* LiSrBi (space group P63/mmc), temperature: 600, bands: hse06, carriers: electrons, doping: 19: perturbation theory (r2SCAN) ε_∞ (AMSET input) 9.8
* LiSc(CN2)2 (space group P2/m): r2SCAN+D4 total magnetic moment per atom 0.0 μB/atom